First-principles data

PBEsol ΔSCF on r2SCAN+rVV10 geometries run on Al₂O₃(11̄02) (α phase, clean surface), surface Al atom (bonded to 5 O, and to N of the adsorbate; 0.2 Å below the adsorbate-free surface's top heavy atom) beside intact adsorbed pyridine, θ = 0.82 nm⁻² (remark: its calibration, in a metal, may not carry over) finished: E_B(Al 2p3/2) (adsorbate-free surface E_vac = 0, calibrated to one experimental line) = 78.86 eV
PBEsol ΔSCF on r2SCAN+rVV10 geometries run on adsorbate-free Al(111), surface Al atom (bonded to 9 Al, and to Cl of the adsorbate; 0.2 Å above the adsorbate-free surface's top heavy atom; one of 2 alike) beside intact adsorbed SiHCl3, θ = 0.91 nm⁻² (remark: its lab check passed, but had no case like this; partly dissociated, with a bond stretched by over 18%; at best metastable, as a reacted form is lower) finished: Al 2p3/2 core-level binding energy relative to E_F (calibrated against one experimental peak) = 73.06 eV, Al 2p3/2 CLS relative to the substrate component = 0.41 eV